| compound | symmetry | system | functional | remark | result |
|---|---|---|---|---|---|
| monoclinic B2S2O9 | C2, monoclinic | ultrathin sheet, 3 monolayers | SOGGA | - | electron affinity 2.2 eV |
| laitakarite (Bi4Se3) | R-3m | Ge substituting for Bi (6-fold site), 1 in 16 | r2SCAN+SOC | - | calculated gap between filled and empty levels 0.000 eV |
| monoclinic Ni3Si4 | C2/m, monoclinic | (001) surface plane, 9.0-Å-thick slab | LDA | - | calculated band gap 0.0 eV |
| AgAu5Sn4Sb4 | P-1 | - | PBEsol | - | mean distance from Ag to its 7 nearest neighbours 2.841 Å |
| hexagonal Pt2Si3 | P6_3/mmc, hexagonal | Bi replacing Si (6-fold site), 4.17% Bi-doped | HSE12s | - | density of states within about 0.4 eV of the Fermi level 0.253 states/eV per atom |
| YNbN2 | P63/mmc | Zr substituting for Nb, 1 in 8 | PBEsol | - | substitution energy -0.8 eV |
| tetragonal Ti2VSi2 | P4/mbm, tetragonal | (100) surface plane, 6.4-Å-thick slab | PBEsol | - | work function 4.1 eV |
| triclinic In3Al3P2Sb4 | P1, triclinic | neutral antisite Al on the In sublattice (next to 4 Sb), calculated in a cell of 24 atoms | LDA | - | calculated gap between filled and empty levels 0.065 eV |
| trigonal Zr8Ge2C3N3 | P-3m1, trigonal | neutral antisite Ge on the N sublattice (site 2 of 2), supercell size: 48 atoms, reference: pure elements | PET-OMAD-S (machine-learned potential) | - | formation energy 4.7 eV |
| CaZnGa3 | - | (100)-oriented slab, approximately 8 Å thick, with Sr on the outermost Ca sites | PBEsol | doubtful | density of states within about 0.2 eV of the Fermi level 0.488 states/eV per atom |
| HgIrCl6 | C2 | - | BEEF-vdW | - | calculated band gap 0.0 eV |
| tetragonal Cs2NiBrCl5 | I4mm, tetragonal | I replacing Cl (site 1 of 2), 5% I-doped | PBEsol | - | onset of strong absorption (10 per μm) 1.060 eV; extinction coefficient at 589 nm 0.465; refractive index at 193 nm 2.121; extinction coefficient at 193 nm 0.104 |
| orthorhombic PdAu | Pmma, orthorhombic | (100) surface plane, 7.0-Å-thick slab | optB88-vdW | - | density of states within about 0.2 eV of the Fermi level 0.961 states/eV per atom |
| cubic TiMnFeCo | F-43m, cubic | (110) surface plane, 8.1-Å-thick slab | PBEsol | doubtful | work function 4.6 eV |
| CoCu | R-3m | (10-11) surface, 4.3 Å film | PBEsol | - | work function 4.8 eV |
| tetragonal AcZn2PN4 | I-42m, tetragonal | neutral interstitial He, calculated in a cell of 32 atoms | r2SCAN | - | largest shift of a host atom 0.211 Å |
| tetragonal Ca2ScPd3 | P4/mmm, tetragonal | (110) surface plane, 9.5-Å-thick slab | PBEsol | - | surface energy 0.9 J/m² |
| tetragonal HfO2 | P4_2/nmc, tetragonal | vanadium replacing Hf, 12.5% V-doped | HSE06 | - | lattice constant a 3.570 Å; lattice constant c 5.101 Å; mean distance from the doped site to its 4 nearest neighbours 1.842 Å; change in volume per atom -1.973 % |
| Ce4CuPt3In2 | Amm2 | - | HSE12s | doubtful: it includes the strain energy of another functional's geometry | energy of mixing from Ce2Pt2In and Ce2Cu2In in the P4/mbm structure -20.30 meV/atom |
| hexagonal BaIr | P6_3/mmc, hexagonal | Pd replacing Ir (site 1 of 2), on 1 of 16 sublattice sites | BEEF-vdW | doubtful: it includes the strain energy of another functional's geometry | substitution energy -0.5 eV |
| orthorhombic Cd4OSe3 | Pmn2_1, orthorhombic | - | SevenNet-l3i5+D3(BJ) (machine-learned potential) | - | bulk modulus 59 GPa |
| rhombohedral Ag3CuO2 | R-3m, rhombohedral | - | r2SCAN | - | lattice constant a 6.967 Å |
| cubic Mn4Ir7Ge6 | Im-3m, cubic | Fe replacing Mn, on 1 of 8 sublattice sites | r2SCAN | not the ground state | density of states within about 0.4 eV of the Fermi level 0.475 states/eV per atom; spin polarisation near the Fermi level 3.43 %; net spin moment of the cell 36.95 μB; largest spin moment on one atom 4.293 μB |
| tetragonal Ag2CuPS4 | I-4, tetragonal | (100) surface plane, 13.8-Å-thick slab | PBEsol | - | surface energy 0.4 J/m² |